Task: estimate the LDA result for Fe substituting for W in ZrNbW4 (space group F-43m) (1 in 16).
Answer: D(E) averaged from about 0.4 eV below to about 0.4 eV above E_F 0.768 states/eV per atom

Q: What does HSE06 give for a (111) slab of intermetallic TaRh3 (about 11 Å thick, with Co for the outermost Rh)?
A: The theoretical bandgap is 0.00 eV.

Q: What does HSE06 give for an intermetallic Cr3Pd2(110) slab (space group I4/mmm, #139) (7.8 Å film)?
A: The theoretical bandgap is 0.00 eV.

Task: estimate the PBEsol result for an intermetallic CoPtCuAl5(110) slab (space group P4mm, #99) (8.0 Å film).
Answer: magnetic moment per atom 0.00 Bohr magnetons per atom

Q: What does r2SCAN give for a neutral Zn vacancy in ZnAl2SeTe3 (space group P1) (35-atom cell) (remark: doubtful)?
A: The total magnetization of the cell is 0.000 μB.

Q: What does HSE06 give for intermetallic TaV4Ga3 (space group Immm, #71) (remark: doubtful: it includes the strain energy of another functional's geometry)?
A: The formation energy from the elements is -0.27 eV atom⁻¹.

Q: What does r2SCAN give for intermetallic SrAu11Cu (space group P-1, #2)?
A: The cell length a is 5.590 Å, the unit-cell edge length b is 7.093 Å and the c lattice constant is 7.231 Å.

Q: What does PET-OMat-S (machine-learned potential) give for Nb_Ta^× in ordered Ta0.5Nb0.5W3 (space group P4/mmm, #123) (32-atom cell, from the pure elements)?
A: The defect formation energy is 0.12 eV.

Q: What does PBEsol give for Cu_Pd in intermetallic MoPd2 (space group I4/mmm, #139) (1 in 18)?
A: The D(E) averaged from about 0.4 eV below to about 0.4 eV above E_F is 0.723 states/eV per atom.

Q: What does vdW-DF-cx give for a (001) slab of intermetallic VPd (about 12 Å thick, with Co for the outermost Pd)?
A: The electron work function is 4.23 eV.

Task: estimate the HSE12s result for an intermetallic W7Mo5(100) slab (space group C2/m, #12) (20.0 Å film) (remark: doubtful: it includes the strain energy of another functional's geometry).
Answer: surface energy 3.61 J/m²

Q: What does PET-OMat-S (machine-learned potential) give for Hf_Ti in intermetallic TiNb2Ga4 (space group I4/mmm, #139) (1 in 4)?
A: The energy of substitution is -0.46 eV.

Q: What does HSE06 give for a Cs2PdTeO6(11-20) slab (space group P-3m1, #164) (6.4 Å film)?
A: The theoretical bandgap is 3.85 eV.

Q: What does PBEsol give for Ca_K (9-fold site) in potassium indium bromide (KInBr3) (space group P-3, #147) (1 in 8)?
A: The energy of substitution is -0.29 eV.

Q: What does r2SCAN+rVV10 give for V_F^× (site 5 of 6) in barium rhodium fluoride (BaRh2F12) (space group P-1, #2) (30-atom cell)?
A: The total magnetization of the cell is 7 μB and the largest local magnetic moment (spin contribution) is 1.030 μB.

Task: estimate the HSE06 result for the (10-11) surface of Ta5Nb2Ni6 (space group R-3m) (8.3 Å film).
Answer: theoretical bandgap 0.00 eV

Task: estimate the r2SCAN+SOC result for Zn_Pt in intermetallic Y2Pt (space group Pnma, #62) (1 in 8) (remark: doubtful: it includes the strain energy of another functional's geometry).
Answer: energy of substitution 2.30 eV

Q: What does HISS give for the (010) surface of Pd3Au4Cu (space group C2/m) (6.0 Å film)?
A: The theoretical bandgap is 0.00 eV.

Task: estimate the HSE06 result for an intermetallic Au2In6Sn(10-10) slab (space group P-3m1, #164) (4.0 Å film) (remark: doubtful: it includes the strain energy of another functional's geometry).
Answer: surface energy 0.63 J/m²

Q: What does PBEsol give for Au_Ag^× in intermetallic Au4AgCu2 (space group Pbam, #55) (28-atom cell)?
A: The D(E) averaged from about 0.4 eV below to about 0.4 eV above E_F is 0.318 states/eV per atom.

Task: estimate the r2SCAN result for a neutral O vacancy (6-fold site) in Na6S2O9 (space group I4/mmm) (34-atom cell, from the pure elements).
Answer: defect formation energy 5.57 eV

Task: estimate the LDA result for the (11-20) facet of copper tin antimonide (CuSnSb) (space group P3m1, #156) (10.1 Å film).
Answer: D(E) averaged from about 0.2 eV below to about 0.2 eV above E_F 0.398 states/eV per atom

Task: estimate the r2SCAN+rVV10 result for Ta_W in intermetallic WRh3 (space group P6_3/mmc, #194) (1 in 6).
Answer: D(E) averaged from about 0.4 eV below to about 0.4 eV above E_F 0.648 states/eV per atom

Task: estimate the HSE06 result for an intermetallic WNi3Zn2(101) slab (space group P4/mmm, #123) (10.3 Å film).
Answer: theoretical bandgap 0.00 eV